| Crystal | Space group | System | Method | Remark | Defect formation energy E^f for a mid-gap Fermi level [eV] |
|---|---|---|---|---|---|
| Bi12SnO20 | I23 | Pb on Bi's site, in the growth that favours it most | r2SCAN with HSE06 band edges | - | 0.34 |
| HgCu₂SiTe₂S₂ | No. 5 | Al replacing Si, defect formation energy minimized over growth conditions | r2SCAN with HSE06 band edges | - | 0.53 |
| Cd₂SO₆H₂ | No. 15 | vanadium replacing Cd, defect formation energy minimized over growth conditions | r2SCAN with HSE06 band edges | - | 0.87 |
| ZrO2 | Pca21 | interstitial Co, in the growth that favours it most | r2SCAN with HSE06 band edges | further charges may be stable | 2.62 |
| Ti₃CaSr₂O₉ | No. 6 | O vacancy, Wyckoff site 1b, x = 0.57, y = 0.5, z = 0.98, growth conditions minimizing the defect formation energy | r2SCAN with HSE06 band edges | further charges may be stable | -3.03 |
| TiAl₂MgO₆ | No. 146 | Mg-on-Al antisite, Wyck. 3a, frac. coords. 0 0 0.71, most defect-favoring growth limit | r2SCAN with HSE06 band edges | further charges may be stable | 0.37 |
| SrCa2BiN | P4/mmm | Bi vacancy, in the growth that favours it most | r2SCAN+rVV10 with HSE06 band edges | further charges may be stable | 0.52 |
| Ta₂ZnO₆ | No. 60 | Zn-on-Ta antisite, Wyckoff position 4c at (0, 0.78, 0.25), growth conditions giving the defect its lowest formation energy | r2SCAN with HSE06 band edges | further charges may be stable | 0.99 |
| ordered MgTe₀.₅Se₀.₅ | No. 122 | Li replacing Mg, defect formation energy minimized over growth conditions | r2SCAN+rVV10 with HSE06 band edges | - | 0.41 |
| smirnite (Bi₂O₅Te) | - | Te vacancy, defect formation energy minimized over growth conditions | r2SCAN+rVV10 with HSE06 band edges | further charges may be stable | 4.83 |
| ordered SrSe₀.₇₅S₀.₂₅ | No. 123 | F replacing Se, Wyckoff site 2g, x = 0, y = 0, z = 0.25, growth conditions minimizing the defect's E_form | r2SCAN+rVV10 with HSE06 band edges | further charges may be stable | -0.13 |
| cubic Sc₂O₃ | No. 206 | As replacing O, defect formation energy minimized over growth conditions | r2SCAN with HSE06 band edges | further charges may be stable | 4.08 |